We ran r²SCAN on intermetallic Pt2Ag3 (10-11) (R-3m) (t_film = 9.6 Å) and found that its specific surface energy is 1.4 J m-2. When Ag2MnSnS4 (I-42m) is calculated with PBEsol+DMFT, the largest local d moment surviving at long times in the paramagnet is 4.457 μB and the largest equal-time local magnetic moment of any d shell is 4.506 μB.